Calculated properties

HISS gives a near-interface As dangling bond with two As-Ga back bonds in Al2O3/As-terminated GaAs(001) (0.7 Å into the GaAs from interface 1, the upper As-terminated (001) face of GaAs against Al2O3, total charge +1, reaction: As-H → bare As + H in a nearby bond) (remark: one path at one site in one model; a route with other bond changes is lower; the bonds that change differ from those named; not checked against measurements) a saddle-point energy vs. neutral passivated site plus a hole at EV of GaAs of 1.72 eV.
DFT-PBEsol gives a single Ti adatom at a B step (with a triangular microfacet) of Pd(111) (remark: the adatom is metastable, as it's lower once it enters or rearranges the surface; the program warned about an electronic state) an energy change on moving from the terrace to the foot of the step of -0.980 eV.
transition-state theory on HSE06-D3(BJ)//r2SCAN+rVV10 predicts that the reaction O-VOCl2* + NH3 → O-VOCl(NH2)* + HCl (co-reactant's ligand exchange; following O-H* + VOCl3 → O-VOCl2* + HCl; the grafted V is bonded to one O of the surface) on α-cristobalite SiO2(101) with 4.9 single silanols per nm² (1.63 nm² cell) (remark: r2SCAN+rVV10 missed its lab check on barriers; the products lie above the transition state) has a base-10 logarithm of the per-site rate (s⁻¹, per free site) of barrier crossing from the gas at 1 Torr and 100 °C of 0.2, a base-10 logarithm of the per-site rate (s⁻¹, per free site) of barrier crossing from the gas at 1 Torr and 200 °C of 0.4, a base-10 logarithm of the per-site rate (s⁻¹, per free site) of barrier crossing from the gas at 1 Torr and 300 °C of 0.6, a base-10 logarithm of the per-site rate (s⁻¹, per free site) of barrier crossing from the gas at 1 Torr and 400 °C of 0.7, a log10 k_ads→TS (k in s⁻¹) at 100 °C of 1.3 and a log10 k_ads→TS (k in s⁻¹) at 200 °C of 3.7.
DFT-HSE06 predicts that Y on Ge's site in α-quartz GeO2 in P3121 (charge 0, spin 1/2, about C1 symmetry, nucleus: Ge with 4 O at 1.73 to 1.81 Å, 1.81 Å from the atom with the most spin) (remark: a lower, rearranged state exists) has a germanium-73 quadrupole coupling constant (QCC) of -19.7 MHz, an asymmetry parameter of the electric-field-gradient (EFG) tensor of 0.67, a Voronoi spin population of the atom of -0.008 electrons, a s-orbital spin population in the atom's PAW sphere of -0.006 electrons, a p contribution to the site's PAW-sphere spin magnetisation of -0.014 electrons and a Nd↑ − Nd↓ in the atom's PAW sphere of 0.005 electrons.
r2SCAN with half a core hole gives an O atom (neighbours Zn at 1.89 Å (which has 3 O), Zn at 2.06 Å (4 O), Zn at 2.06 Å (4 O), In at 2.25 Å (5 O); 1.57 Å from the defect) at an O vacancy (charge +2; the missing O was bonded to 1 In and 3 Zn; nearest metals Zn at 2.1 Å, Zn at 2.1 Å, In at 2.5 Å, Zn at 2.8 Å and In at 3.3 Å) in amorphous In-Zn mixed oxide with a molar In-to-Zn ratio of 1:3 (remark: such values missed their lab check; a learned potential made the glass) an oxygen K-edge absorption threshold shift ΔE relative to the same atom in the absence of the defect of 0.27 eV and an O K-edge absorption centroid shift relative to the same atom without the defect of 0.11 eV.
harmonic transition-state theory on rev-vdW-DF2 predicts that dissociation of adsorbed Mo(cyclo[CCHCHCHCHCH]) into Mo* and cyclo[CCHCHCHCHCH]* on Mo(321) (remark: this method missed its lab check on barriers; an adsorbate's ring lies on the surface, and has nearly left its metal; the barrier may be far too high, as the path may not begin at the reactant's lowest pose) has a log10(kf/s⁻¹) at 200 °C of -1.1, a log10(kf/s⁻¹) at 300 °C of 1.3 and a log10(kf/s⁻¹) at 400 °C of 3.0.
DD-PBE0 + transition-state theory with r2SCAN prefactors gives H interstitial in low-density amorphous InGaZnO4 (5.53 g/cm³) (model 2 (168 atoms/cell)) (remark: a learned potential made the glass; the activation energy is too high, to judge by measurements) a log D0 (base 10, D0 in cm²/s) from the Arrhenius relation D = D0 exp(-Ea/kT), q = +1, 100 to 400 °C of -1.7.
LDA on r2SCAN+rVV10 geometries predicts that a shorted PbZr0.5Ti0.5O3-based FeCAP (P4mm phase, (001) orientation) with Pd(001) electrodes (16 cation planes thick, ending in (Zr,Ti)O2 below and PbO above, ordered alloy, fcc Pd strained to fit the film, single domain, polarized away from the top interface) (remark: the same calculation in HSE06 missed its lab check; an interface reacted) has an n-type Schottky barrier with polarisation pointing away from the interface of 1.49 eV, an electron injection barrier at the electrode to which the polarization points of 0.33 eV, a hole barrier height for polarization directed away from the interface of 0.85 eV and a φBp at the interface where P points from the film into the electrode of 2.01 eV.
r2SCAN+rVV10 on rescaled r2SCAN geometries predicts that the I interstitial (I_i) in IrO2 in P42/mnm, tetragonal (in equilibrium with HI and H2 at 1 bar each, compound phases excluded) (remark: not checked against measurements; the small cell strains the interstitial, raising its energy) has a base-10 logarithm of the solid solubility of iodine at 100 °C in atoms per matrix atom of -120.8, a base-10 logarithm of the solid solubility of iodine at 400 °C in atoms per matrix atom of -69.5 and a base-10 logarithm of the solid solubility of iodine at 800 °C in atoms per matrix atom of -45.7.
DFT-r2SCAN predicts that a Ga atom (bonded to 5 O; to 4 O without the defect; 2.39 Å from the defect) at interstitial H (charge +1; as a hydroxyl; nearest metals Ga at 2.4 Å, Ga at 2.4 Å, Ga at 2.8 Å, Zn at 2.9 Å and Ga at 3.0 Å) in amorphous Ga-Zn mixed oxide with a molar Ga-to-Zn ratio of 5:1 (remark: such values missed their lab check; a learned potential made the glass; the sign means little, as η is near 1) has a ⁷¹Ga quadrupole coupling constant (C_Q) of -10.7 MHz and an EFG tensor asymmetry of 0.94.
DFT-r2SCAN gives an O atom (bonded to 1 In and 3 Zn; 2.98 Å from the defect) at an O vacancy with one H 2.3 Å away (charge -1; as H on metal; the missing O was bonded to 1 Ga and 3 Zn; the metals nearest to the vacant site are Ga at 1.5 Å, Zn at 1.7 Å, Zn at 1.7 Å, Zn at 2.6 Å and In at 3.4 Å) in amorphous In-Ga-Zn-O (In:Ga:Zn = 1:3:6) (remark: not checked against measurements; a learned potential made the glass; metals trap two of the electrons, and in HSE06 such forms are almost never as stable as charge +1; without the cell's charged background, about 0.2 eV higher per unit of positive charge; with the core hole its sign may differ) an initial-state O 1s core-level shift (CLS) from the mean O binding energy in the defect-free film of -0.10 eV and a change in the atom's initial-state O 1s binding energy on introducing the defect of -0.21 eV.
ωB97M-V/SMD//B3LYP-D4 predicts that the aqueous cleavage of the W-N bond of WO2(OH)-NHWO2OH (a cluster model of the oxidised surface of a nitride of W) by H3PO4 (3 further explicit waters, etchant at 1 mol/L, a path on which the metal first binds the new group) (remark: this method missed its lab check; the change with temperature is unreliable; the vibrations don't confirm a saddle; the metal has fewer neighbors than in many solids, so may react far more easily than its film; the metal may hold too few waters; ωB97M-V's barriers on metals are below measured ones; forms with a further bridge, which can be much lower, were left out) has an effective activation Gibbs energy at 80 °C (maximum rise above the lowest preceding minimum, reactants included) of 31.4 kJ/mol, a log10 of the per-bond transition state theory rate in s⁻¹ at 80 °C in 1 M etchant of 8.2, an effective activation Gibbs energy at 160 °C (maximum rise above the lowest preceding minimum, reactants included) of 30.3 kJ/mol and a log10 of the per-bond transition state theory rate in s⁻¹ at 160 °C in 1 M etchant of 9.3.
r2SCAN+rVV10 gives an O atom (bonded to C, and to La of the surface; accepting an H bond from O) of intact adsorbed HCOOH on hydroxylated h-La2O3(0001) with 10.0 OH nm⁻² (surface coverage 0.83 nm⁻²) (remark: one of several forms of this termination; the surface is metastable, as it has a lower form; at best metastable, as a reacted form is lower; a bond of the surface opens) a r(O-C) of 1.29 angstrom, an O–La(surf) bond length of 2.60 angstrom, a H···A distance as acceptor A in O–H···A of 2.07 angstrom and a height h above the top non-H atom of the adsorbate-free slab of 0.5 angstrom.
DFT-r2SCAN gives a defect pair of a P antisite on the In site and Sn substituting for In (P_In–Sn_In) in zinc-blende InP (charge +1, Cs symmetry, atom: the defect's P, with 3 P as neighbours) an Einstein wavenumber ν̃_E in the stiffest direction with the remaining atoms held fixed of 316 cm⁻¹, an Einstein wavenumber along the intermediate principal axis (all other atoms fixed) of 316 cm⁻¹ and a single-atom vibrational frequency in the softest direction with all other atoms frozen of 226 cm⁻¹.
RPBE at r2SCAN's lattice gives a defect pair of Ca substituting for Ga and the F interstitial (Ca_Ga–F_i) in hexagonal GaN (charge -1, C1 symmetry, local vibrational mode: the 2nd highest of 9, mostly of atoms other than the defect's F) (remark: may lie within the host's longitudinal optical band) a harmonic frequency ω of 774 cm⁻¹.
HSE06 on r2SCAN geometries gives an H atom (of a hydroxyl; nearest O at 1.037 and 1.49 Å; its O has Zn at 2.06 Å (which has 4 O), In at 2.08 Å (5 O), Zn at 2.14 Å (5 O)) at interstitial H (charge +1; as a hydroxyl; nearest metals In at 2.4 Å, Zn at 2.4 Å, Zn at 2.5 Å, Zn at 2.6 Å and Zn at 2.7 Å) in amorphous In-Ga-Zn-O (In:Ga:Zn = 2:1:3) (remark: such values missed their lab check, which had only other elements; a learned potential made the glass) a ²H quadrupole coupling C_Q (eQV_zz/h) of 0.121 MHz and an EFG tensor asymmetry of 0.14.
r2SCAN+rVV10 gives an O atom (bonded to C and Ir, and to Ir of the surface; one of 3 alike) of intact adsorbed Ir(acac)3 on bare Ir(111) surface (surface coverage 0.63 nm⁻²) a r(O-C) of 1.43 angstrom, a r(O-Ir) of 2.05 angstrom, an O–Ir(surf) bond length of 2.07 angstrom and a height h above the top non-H atom of the adsorbate-free slab of 2.0 angstrom.
r2SCAN with half a core hole gives an O atom (neighbours Ga at 1.89 Å (which has 3 O), Zn at 1.93 Å (4 O), In at 2.11 Å (5 O); 3.18 Å from the defect) at an O vacancy (charge 0; the missing O was bonded to 2 In, 1 Ga and 1 Zn; nearest metals Zn at 1.7 Å, Ga at 1.7 Å, In at 2.6 Å, In at 3.0 Å and In at 3.7 Å) in amorphous In-Ga-Zn-O (In:Ga:Zn = 3:2:1) (broadening of 1 eV, energy axis shifted so the ZnO peak matches experiment) (remark: such values missed their lab check; a learned potential made the glass) an O K-edge onset energy (σ = 0.25 Mb) of 530.84 eV, a center of gravity of the O K-edge absorption from 528 to 548 eV of 538.70 eV, a position of the 1st of 4 absorption peaks at the O K edge of 533.6 eV, an energy of the 2nd of 4 peaks in the O K-edge XANES of 535.2 eV, an O K-edge absorption peak energy (3rd of 4 peaks) of 539.2 eV and an energy of the 4th of 4 peaks in the oxygen K-edge X-ray absorption spectrum of 544.5 eV.
DFT-r2SCAN gives ZrB2 in P6/mmm, hexagonal (AlB2-type, uniaxial tension along [0001], other stress components relaxed) an E_strain at tensile strain ε = 30% of 683.0 meV per atom, an E_strain at tensile strain ε = 32.5% of 765.6 meV per atom, an E_strain at tensile strain ε = 35% of 847.5 meV per atom and an E_strain at tensile strain ε = 37.5% of 928.0 meV per atom.
PW6B95-D3(BJ)//ωB97X-D3(BJ) predicts that the gas-phase ligand exchange Mo(CH2CHCH2)Cp(CO)2 + SiH3N(CH3)2 → Mo(N(CH3)2)Cp(CO)2 + SiH3CH2CHCH2 (remark: not checked against measurements; a lower saddle may exist) has an enthalpic barrier at 298 K from infinitely separated reactants along the singlet reaction path of 180.8 kJ/mol.
r2SCAN on r2SCAN+rVV10 geometries gives a Cl atom (in Cl3Hf; bonded to Hf, and to W of the surface) of reacted HfCl4 (split into Cl3Hf (on O and W) and Cl (on W)) on W(110)-(2×1) with 0.5 ML of O in threefold hollow sites (surface coverage 0.88 nm⁻²) (remark: other products may be lower) a ground-state Bader charge of Cl of -0.61 e, a Bader charge on Cl in the core-hole state, including the charge of the hole of -0.02 e and an adsorbate Bader electron gain in the core-hole state (overstates charge transfer) of 0.50.
BEEF-vdW on rev-vdW-DF2 geometries gives an ordered monolayer of the phosphonic acid C10H6F17O3P (R-PO(OH)2 → RPO3H* + H*, R = 1H,1H,2H,2H-perfluorodecyl, H* on a surface anion) on Al2O3(1-102) (α phase, clean surface) (2.05 molecules/nm², 1 per cell) (remark: this kind of calculation missed its lab check; such changes were mostly too negative) a work function shift ΔΦ on coating (vacuum-level step, excluding band bending) of 0.66 eV.
r2SCAN+rVV10 predicts that the ligand transfer F* + HBr → Br* + HF, which hands Br to the added Zr atom (originally bonded to 6 F) on β-phase ZrF4(100) with a single added ZrF4 unit (surface area of 1.54 nm² per cell) (remark: this method missed its lab check on barriers; a more strongly bound state lies off this path) has an overall activation energy with desorption included, taken as the largest climb from any state to a later one of 0.79 eV.
HSE06 on r2SCAN geometries predicts that the 3C polytype of SiC (F-43m) with gallium substituting for 3.7% of the silicon at a dopant density of 1.8×10²¹ cm⁻³ (periodically repeated neutral dopants, lattice constants fixed at the undoped r2SCAN values, no SOC) (remark: not checked against measurements; unreliable, as the coarse k-mesh may polarize the carriers falsely) has an energy of the minority-spin valence band edge relative to the majority-spin edge of 0.089 eV and a CBM spin splitting (minority − majority) of 0.001 eV.
DFT-HSE06 predicts that TiN(001)/a-HfO2/TiN(001) stack with an interstitial H (site 6.5 Å from the electrode's outer plane (interface 1, in a-HfO2), 8.6×10¹³ /cm²) (remark: one site in one model) has a charge state at the electrode Fermi level of -1 e, an electrons donated by the defect to the electrode (Bader) of -0.45, a nearest-neighbor distance of the H atom, to Hf of 1.930 angstrom and a net atomic charge of H from Bader analysis of -0.59 e.
r2SCAN+rVV10 predicts that the etch step CHF3(g) → CF2 (near the surface, with no covalent bond to it) + F (on 2 Ga) + H (on 1 O) (CHF3 breaking its C-F bond) on adsorbate-free β-Ga2O3(010) (simulation cell of 1.37 nm²) (remark: other bonds change too; the surface is metastable, as it has a lower form) has a zero-point energy correction to the barrier relative to the adsorbed reactant of -0.17 eV and a ZPE correction to the transition-state energy relative to the separated reactants of -0.14 eV.
DD-PBE0 on HSE06 geometries gives Tc substituting for Ti (Tc_Ti) in rutile TiO2 (charge +2, spin 1/2, about C2 symmetry, nucleus: O with 3 Ti at 1.90 to 2.04 Å, 3.57 Å from the atom with the most spin, mean of 2 alike) (remark: the sign means little, as η is near 1) a ¹⁷O quadrupolar coupling constant CQ of -1.47 MHz.
r2SCAN with semicore states predicts that an In atom (bonded to 6 O at 2.05 to 2.28 Å) in amorphous In-Zn mixed oxide with a molar In-to-Zn ratio of 5:1 (pristine structure from quench run 6) (remark: such values missed their lab check, which had only other elements; a learned potential made the glass) has a quadrupole coupling constant C_Q of ¹¹⁵In of 205 MHz.
rev-vdW-DF2 gives HCHO adsorbed on Rh(111) precovered with 1.9 (EtCp) per nm² (1.57 nm² cell) a Bader charge on the adsorbate (net) of -0.52 e, a change in work function due to adsorption of 0.09 eV and a harmonic ν_max of the adsorbate of 2866 cm⁻¹.
DFT-r2SCAN predicts that a periodically ordered alloy containing 1 Ag_Ru per 16 Ru lattice sites in Ru in P63/mmc, hexagonal (Ru15Ag (P-6m2), uncharged cell, stretched in the [0001] direction with all other strains free to relax) (remark: run without spin, though a magnetic state lies lower at the highest stress) has a ΔV/V0 at 12.5% tensile strain of 7.3 %, a ΔV/V0 at 15% tensile strain of 8.7 %, a ΔV/V0 at 17.5% tensile strain of 10.2 % and a ΔV/V0 at 20% tensile strain of 11.6 %.
r2SCAN+rVV10 with HSE06 band edges predicts that Al on Pb's site in galena (PbS) in Fm-3m (in the growth that favours it most, with chemical potentials relative to the elements of -1.29 eV for Al and 0 eV for Pb) (remark: not checked against measurements) has a defect formation energy at the valence band maximum (q = +1) of 0.28 eV and a formation energy ΔEf with the Fermi level at the center of the bandgap of 0.68 eV.
PBEsol on r2SCAN geometries gives Zn substituting for Al (Zn_Al) in PtAl2 in Fm-3m, cubic (chemical-potential range limited by precipitation of the pure elements or by vacancies forming spontaneously, without other compounds as competing phases) (remark: not checked against measurements) a solution energy of Zn under Pt-rich conditions, relative to bulk Zn of -0.47 eV and a solution energy of Zn under Al-rich conditions, relative to bulk Zn of 0.83 eV.